tetragonal In2Se4Te (I4/m, #87), temperature: 300, doping: 20 by r2SCAN's bands with HSE06's correction to the gap (with spin-orbit coupling) → calculated bandgap including spin-orbit coupling (negative if the bands overlap) 2.05 eV
antiperovskite Ca3NSb, temperature: 300, doping: 20 by r2SCAN's bands with HSE06's correction to the gap (with spin-orbit coupling) → calculated bandgap including spin-orbit coupling (negative if the bands overlap) 1.00 eV